1. Pt adatom on free-standing 1H-WSe2 monolayer with a W monovacancy: RPBE on r2SCAN+rVV10 geometries (remark: the same calculation in r2SCAN+rVV10 missed its lab check) binding energy (at its deepest site, against the free atom, positive if bound) 6.41 eV, energy relative to the free atom (at the transition state for passing through) -6.30 eV, energy relative to an adatom on the pristine sheet (at its deepest site) -4.67 eV, energy relative to an adatom on the pristine sheet (at the transition state for passing through) -4.56 eV
2. Cr adatom on a free-standing 1H-MoS2 monolayer with a V_S2 column vacancy (top and bottom S of the same column missing): HSE06+rVV10 on r2SCAN+rVV10 geometries (remark: the same calculation in r2SCAN+rVV10 missed its lab check) binding energy (at its deepest site, against the free atom, positive if bound) 2.79 eV, energy relative to an adatom on the pristine sheet (at its deepest site) -1.57 eV
3. individual Ti atom on a free-standing 1H-WS2 membrane with a defect cut from its upper face by removing one W and three S atoms bonded to it: HSE06+rVV10 on r2SCAN+rVV10 geometries (remark: the same calculation in r2SCAN+rVV10 missed its lab check) binding energy (at its deepest site, against the free atom, positive if bound) 6.95 eV, energy relative to the free atom (at the transition state for passing through) -6.79 eV, energy relative to an adatom on the pristine sheet (at its deepest site) -5.30 eV, energy relative to an adatom on the pristine sheet (at the transition state for passing through) -5.14 eV
4. individual Co atom on a free-standing 1H-MoSe2 membrane with a defect cut from its upper face by removing one Mo and three Se atoms bonded to it: rev-vdW-DF2 on r2SCAN+rVV10 geometries (remark: the same calculation in r2SCAN+rVV10 missed its lab check) binding energy (at its deepest site, against the free atom, positive if bound) 5.34 eV, energy relative to an adatom on the pristine sheet (at its deepest site) -3.01 eV
5. Nb adatom on pristine freestanding monolayer h-BN: rev-vdW-DF2 on r2SCAN+rVV10 geometries (remark: the same calculation in r2SCAN+rVV10 missed its lab check) binding energy (at its deepest site, against the free atom, positive if bound) 1.03 eV, energy relative to the free atom (at the transition state for passing through) 3.19 eV
6. one Zr atom on free-standing pristine monolayer 1T-HfS2: HSE06+rVV10 on r2SCAN+rVV10 geometries (remark: the same calculation in r2SCAN+rVV10 missed its lab check; may not be converged) binding energy (at its deepest site, against the free atom, positive if bound) 5.09 eV, energy relative to the free atom (at the transition state for passing through) -1.97 eV
7. isolated Nb atom on a suspended pristine InSe monolayer: r2SCAN+rVV10 (remark: this method missed its lab check; a lower state that displaces an atom of the sheet isn't counted) binding energy (at its deepest site, against the free atom, positive if bound) 3.48 eV, energy relative to bulk Nb (at its deepest site) 3.29 eV
8. one nitrogen atom on suspended defect-free monolayer 1H-MoS2: r2SCAN+rVV10 (remark: barely checked against measurements; a lower state that displaces an atom of the sheet isn't counted) binding energy (at its deepest site, against the free atom, positive if bound) 1.11 eV, energy relative to ½ N2 (at its deepest site) 3.66 eV
9. iridium [Fm-3m, #225], complex of substitutional Ti_Ir with off-centre O_Ir, 4.56 Å pair in a 108-site cell, parent sites 3.85 Å apart, no host atom common to both first shells, O–Ir coordination number 3: r2SCAN (remark: this method missed its lab check on indium's pairs in Cu and Ag; may include binding to the vacancy beside O; the interaction reaches far, so further shells and periodic images may matter) binding energy (positive if they attract) -0.180 eV
10. Bi single atom on defective free-standing 1H-WSe2 monolayer with a seven-atom vacancy (1 W + its 6 Se neighbours): HSE06+rVV10 on r2SCAN+rVV10 geometries (remark: the same calculation in r2SCAN+rVV10 missed its lab check; the empty opening is metastable) binding energy (at its deepest site, against the free atom, positive if bound) 6.25 eV, energy relative to an adatom on the pristine sheet (at its deepest site) -5.90 eV
11. individual Au atom on a free-standing 1H-WSe2 monolayer in which O occupies one Se site of the upper Se plane: RPBE on r2SCAN+rVV10 geometries (remark: the same calculation in r2SCAN+rVV10 missed its lab check) binding energy (at its deepest site, against the free atom, positive if bound) 0.27 eV, energy relative to the free atom (at the transition state for passing through) 4.66 eV, energy relative to an adatom on the pristine sheet (at its deepest site) -0.01 eV, energy relative to an adatom on the pristine sheet (at the transition state for passing through) 4.91 eV
12. Y/1T-PtS2 monolayer with one upper-face S monovacancy (one Y atom, no substrate): rev-vdW-DF2 on r2SCAN+rVV10 geometries (remark: the same calculation in r2SCAN+rVV10 missed its lab check) binding energy (at its deepest site, against the free atom, positive if bound) 6.48 eV, energy relative to the free atom (at the transition state for passing through) -4.45 eV, energy relative to an adatom on the pristine sheet (at its deepest site) -1.96 eV, energy relative to an adatom on the pristine sheet (at the transition state for passing through) 0.06 eV
13. Sc single atom + V_S(top) in free-standing GaS monolayer: r2SCAN+rVV10 (remark: this method missed its lab check) binding energy (at its deepest site, against the free atom, positive if bound) 4.89 eV, energy relative to the free atom (at the transition state for passing through) -2.22 eV, energy relative to bulk Sc (at its deepest site) -0.69 eV, energy relative to bulk Sc (at the transition state for passing through) 1.98 eV, energy relative to an adatom on the pristine sheet (at its deepest site) -3.65 eV, energy relative to an adatom on the pristine sheet (at the transition state for passing through) -0.98 eV
14. isolated Al atom on defective free-standing ML 1H-NbS2 (one V_S, upper S sublayer): r2SCAN+rVV10 on rev-vdW-DF2 geometries (remark: this method missed its lab check; noisy, as this method makes the sheet falsely magnetic) binding energy (at its deepest site, against the free atom, positive if bound) 3.88 eV, energy relative to the free atom (at the transition state for passing through) -1.51 eV, energy relative to an adatom on the pristine sheet (at its deepest site) -0.12 eV, energy relative to an adatom on the pristine sheet (at the transition state for passing through) 2.25 eV
15. one Ti atom on free-standing monolayer 1H-NbS2 with two S vacancies, one in each face and as close as they can be: RPBE on rev-vdW-DF2 geometries (remark: the same calculation in r2SCAN+rVV10 missed its lab check; a lower state that displaces an atom of the sheet isn't counted) binding energy (at its deepest site, against the free atom, positive if bound) 5.55 eV, energy relative to an adatom on the pristine sheet (at its deepest site) 0.71 eV
16. one K atom on free-standing monolayer 1H-MoSe2 with one Mo vacancy: RPBE on r2SCAN+rVV10 geometries (remark: the same calculation in r2SCAN+rVV10 missed its lab check) binding energy (at its deepest site, against the free atom, positive if bound) 2.30 eV, energy relative to the free atom (at the transition state for passing through) 0.28 eV, energy relative to an adatom on the pristine sheet (at its deepest site) -1.44 eV, energy relative to an adatom on the pristine sheet (at the transition state for passing through) 1.14 eV
17. Rh adatom on a free-standing 1H-WS2 monolayer with a V_S2 column vacancy (top and bottom S of the same column missing): r2SCAN+rVV10 (remark: this method missed its lab check) binding energy (at its deepest site, against the free atom, positive if bound) 4.58 eV, energy relative to the free atom (at the transition state for passing through) -1.34 eV, energy relative to bulk Rh (at its deepest site) 1.20 eV, energy relative to bulk Rh (at the transition state for passing through) 4.45 eV, energy relative to an adatom on the pristine sheet (at its deepest site) -1.91 eV, energy relative to an adatom on the pristine sheet (at the transition state for passing through) 1.33 eV
18. single Ta atom on defective monolayer h-BN (free-standing, 4-atom vacancy: one N and its three first neighbours): HSE06+rVV10 on r2SCAN+rVV10 geometries (remark: the same calculation in r2SCAN+rVV10 missed its lab check) binding energy (at its deepest site, against the free atom, positive if bound) 14.24 eV, energy relative to an adatom on the pristine sheet (at its deepest site) -13.55 eV
19. single Sr adatom on a free-standing pristine 1H-MoTe2 monolayer: HSE06+rVV10 on r2SCAN+rVV10 geometries (remark: the same calculation in r2SCAN+rVV10 missed its lab check) binding energy (at its deepest site, against the free atom, positive if bound) 1.49 eV, energy relative to the free atom (at the transition state for passing through) 1.11 eV
20. one Co atom on free-standing graphene with a Stone-Wales defect: HSE06+rVV10 on r2SCAN+rVV10 geometries (remark: the same calculation in r2SCAN+rVV10 missed its lab check) binding energy (at its deepest site, against the free atom, positive if bound) 0.65 eV, energy relative to the free atom (at the transition state for passing through) 2.64 eV, energy relative to an adatom on the pristine sheet (at its deepest site) -0.38 eV, energy relative to an adatom on the pristine sheet (at the transition state for passing through) 2.91 eV
21. one W atom on free-standing graphene with a single C vacancy, at 6% biaxial tension: rev-vdW-DF2 on r2SCAN+rVV10 geometries (remark: the same calculation in r2SCAN+rVV10 missed its lab check) binding energy (at its deepest site, against the free atom, positive if bound) 10.30 eV, energy relative to the free atom (at the transition state for passing through) -8.59 eV, energy relative to an adatom on the pristine sheet (at its deepest site) -8.67 eV, energy relative to an adatom on the pristine sheet (at the transition state for passing through) -6.96 eV
22. W single atom on pristine 1T-phase HfSe2 monolayer, free-standing: HSE06+rVV10 on r2SCAN+rVV10 geometries (remark: the same calculation in r2SCAN+rVV10 missed its lab check; may not be converged) binding energy (at its deepest site, against the free atom, positive if bound) 4.05 eV, energy relative to the free atom (at the transition state for passing through) -2.31 eV
23. one Al adatom on freestanding perfect h-BN monolayer with the in-plane lattice expanded by 6% biaxially: RPBE on r2SCAN+rVV10 geometries (remark: the same calculation in r2SCAN+rVV10 missed its lab check) binding energy (at its deepest site, against the free atom, positive if bound) 0.08 eV, energy relative to the free atom (at the transition state for passing through) 2.85 eV
24. copper [Fm-3m, #225], complex of two ruthenium atoms replacing two copper atoms, 2.42 Å pair in a 108-site cell, parent sites 2.53 Å apart, 4 host atoms common to both first shells: r2SCAN (remark: this method missed its lab check on indium's pairs in Cu and Ag; the interaction reaches far, so further shells and periodic images may matter) binding energy (positive if they attract) 0.313 eV